DFT results

crystal; symmetry; case; method; remark; result; measured
Re2C; P6_3/mmc; -; the Boltzmann equation for a metal (on r²SCAN's electron-phonon coupling, with PBEsol's spin-orbit correction); -; "electron MFP at 300 K (r²SCAN, incl. SOC correction if any) 14.7 nm; r2SCAN electron-phonon resistivity at 300 K, SOC-corrected where applicable 7.73 μΩ-cm; r2SCAN resistivity of a square wire of width 8 nm at 300 K, including any spin-orbit correction 8.5 μΩ-cm; electron transport relaxation time τtr at 300 K (Drude model, r2SCAN, incl. any SOC correction) 17.4 fs; ρ_max/ρ_min over directions (r2SCAN, SOC-corrected where applicable) 2.46; lowest principal value of ρe-ph at 300 K from r2SCAN with any correction for spin-orbit interaction 4.67 μΩ-cm"; -
Pt8Mn; I4/mmm; -; r2SCAN; -; "maximum magnetic moment on an individual atom 4.06 μB; magnetization 0.48 T; unsigned degree of spin polarisation at EF 12 %; energy gain of the FM state over the most stable alternative spin configuration 14 meV per magnetic atom"; -
BiAgPd3(10-1) surface; P2_1/m; -; r²SCAN+rVV10; -; surface energy σ 1.29 J/m2; -
CdAgF3; R3c; -; TASK; -; excess of the minimum direct energy gap over Eg (DFT, TASK functional) 0.00 eV; -
GaCr2C; P6_3/mmc; -; r2SCAN; -; "mass density 6.50 g/cm3; decomposition energy (negative if stable) -36 meV atom⁻¹; atomization energy per atom 4.46 eV/atom; density of states at the Fermi energy 0.37 per eV per atom"; density = 6.81 g/cm³ (theoretical density from lattice parameters)
Pd2PrO4; I4_1/a; -; PBEsol; -; "mass density 7.93 g/cm3; decomposition energy (negative if stable) -43 meV atom⁻¹; density of states at the Fermi energy 0.68 per eV per atom"; -
α-V2O5; Pmmn; -; r2SCAN; -; net magnetization 0.00 Bohr magnetons per atom; -
CuCsO2; Cmcm; temperature: 300; PBEsol; -; phonon contribution to the thermal conductivity along c at 300 K (Peierls–Boltzmann equation, GGA-PBEsol) 9.08 W/(m K); -
hcp Dy(10-12) surface; P6_3/mmc; -; r2SCAN; -; work function φ 2.93 eV; Dy (A3 (hcp), P63/mmc): work function = 3.09 eV (thermionic)
Ca2Hf7O16; R-3; -; Boltzmann equation in r²SCAN; -; "fraction of the phonon thermal conductivity carried by interband tunneling at 300 K (r2SCAN BTE) 13.30 %; lattice thermal conductivity anisotropy ratio κ_max/κ_min at 300 K (BTE, r2SCAN) 1.01; lowest principal lattice thermal conductivity at 300 K from the phonon Boltzmann equation with r2SCAN force constants 4.74 W/(m K); average frequency-normalised phonon linewidth at 300 K (Boltzmann transport, r2SCAN) 2.67 %; mean phonon thermal conductivity at 300 K calculated with the r2SCAN functional 4.75 W/(m K)"; -
MgSrGe; Pnma; -; HSE06; -; "hole Fermi surface complexity factor (HSE06) 1.0; HSE06 hole effective mass along the lightest direction 0.35 m_e; HSE06 hole effective mass along the heaviest direction 0.60 m_e; minimum same-k energy spacing between the topmost valence band and the next near the valence band maximum in HSE06 0.07 eV; assured hole complexity factor calculated with the HSE06 hybrid functional 1.0; assured hole density-of-states effective mass (HSE06) 0.48 m_e"; -
Bi2Mg2Ba; P-3m1; -; HSE06; -; computed direct band gap 1.12 eV; -
TiGaF6; P-1; -; r²SCAN+U; -; lowest optical phonon frequency ω_opt(Γ) 94 cm-1; -
KCdGeAs2; P-1; -; r²SCAN+rVV10; -; formation energy from the elements -0.39 eV/atom; -
HfNb2Mo; Immm; (103) surface; r2SCAN; -; surface energy σ 2.48 J/m2; -
AlTi3C4; Pm-3m; -; PBEsol with the coupling to phonons; -; electronic heat capacity coefficient γel 9.60 mJ/(mol K²); -
Zn3Sn2O7; Cmc21; (201) surface; r2SCAN; may be polar; surface energy σ 1.54 J/m2; -
PdCaP2O7; Imma; -; AMSET without the carriers' screening of phonons (r²SCAN's bands fitted to HSE06's, with spin-orbit coupling); -; "relative contribution of polar optical phonons to electron scattering in the pure crystal at 600 K 90 %; AMSET peak σS² along the most favourable axis divided by σS² along the least favourable axis at equal n-type doping and 600 K 5.6; (S²σ)_max along the best-performing axis (n-type, T = 600 K, AMSET) 0.6 μW/(cm K²); n-type electrical conductivity from AMSET at a carrier density of 10¹⁹ cm⁻³ and T = 600 K 0.00 S/cm; electron mobility at n = 10¹⁹ cm⁻³ and 600 K (AMSET) 0.0 cm² V⁻¹ s⁻¹"; -
Ga2MgSiN4; Pmn2_1; element: N, site: N2; the Bethe-Salpeter equation for an X-ray absorption spectrum (on r²SCAN's bands); at one of N's 3 sites; BSE absorption cross-section at the first N K-edge peak 2.92 Mb; -
Y2CTe; R-3m; temperature: 300, mass of: Te, mass: 79.0; Boltzmann equation in the hybrid HSE06, with Te's mass set to 79; "without scattering by electrons; metallic, and in good metals electrons carry most of the heat; the lattice part leaves out scattering by electrons, so may be too high"; "direction-averaged lattice thermal conductivity κ_lat at 300 K from the HSE06 phonon BTE with one element's atomic mass altered 6.55 W/(m K); maximum directional κ_lat at T = 300 K from the phonon BTE with HSE06 force constants and an artificial mass for one element 7.36 W/(m K); lattice thermal conductivity along the least conductive direction at 300 K (BTE, HSE06, atomic mass of one element changed) 6.15 W/(m K); ratio of maximum to minimum directional lattice thermal conductivity at 300 K from the Boltzmann transport equation with HSE06 and a modified atomic mass for one element 1.20; HSE06-BTE mean phonon thermal conductivity κph at 300 K with no isotope disorder and the mass of one element substituted 6.65 W/(m K); κ_lat(300 K) along the a axis from the BTE with HSE06 force constants and mass substitution on one element 6.15 W/(m K)"; -
RuY3O7; C222_1; -; r2SCAN; -; "Λ at κ_cum/κL = 0.5 (r2SCAN phonon BTE, 300 K) 23.2 nm; four-phonon contribution to the total scattering rate of heat-carrying phonons at 300 K (BTE, r2SCAN) 21.0 %"; -
Ca3Al2As4; C2/c; -; r2SCAN; -; "modulus of elasticity in shear 34 GPa; Young's modulus (Y) 85 GPa"; -
YScB2O6; R-3; -; HSE06; -; computed VBM–CBM gap 6.60 eV; -
Zr3GeO(010) surface; Cmcm; -; r2SCAN; -; surface energy σ 1.61 J/m2; -
RuCr8; R-3; -; r2SCAN; -; "mass density 7.34 g/cm3; decomposition energy (negative if stable) 38 meV atom⁻¹; atomization energy per atom 3.76 eV/atom; density of states at the Fermi energy 0.16 per eV per atom"; -
CaTiN2; P4/nmm; (001) surface; r²SCAN+rVV10; -; surface energy σ 1.23 J/m2; -
Mg2HgZnS4; I-42m; -; HSE06; -; "highest zone-centre vibrational wavenumber from HSE06, excluding the LO shift 345 cm-1; maximum IR mode intensity calculated with HSE06 814 km/mol per formula unit; volume-normalised total infrared band strength at the HSE06 level 15.45 km/mol per Å³; relative contribution of the most intense peak to the total infrared intensity at the HSE06 level 29 %"; -
L12 SnPd3; -; -; G0W0 from r²SCAN; -; "G0W0 quasiparticle lifetime of electrons 2 eV above the Fermi level 14.8 fs; G₀W₀ IMFP for 2 eV electrons 15.8 nm; G₀W₀ IMFP for 5 eV electrons 2.95 nm; hot-hole lifetime at 2 eV (G0W0) 4.8 fs; inelastic scattering length of holes at 2 eV in the G0W0 approximation 1.0 nm"; -
Na2CrO4; Cmcm; (110) surface, no spin; r2SCAN; -; surface energy σ 0.38 J/m2; -
Ti3SiN2; P63/mmc; wavelength: 633, thickness: 10; PBEsol, from the optical spectrum; -; conduction-electron plasma energy 3.18 eV; -
TiNbN2; P4/mmm; -; r2SCAN; -; B0 312 GPa; -
GaBaK; Cmcm; -; r²SCAN, for the best-conducting or the mean polarisation; above a zero of ε1 at 2.29 eV that is too damped to count; Epl of the lowest plasmon mode (best-conducting or average polarization) 7.61 eV; -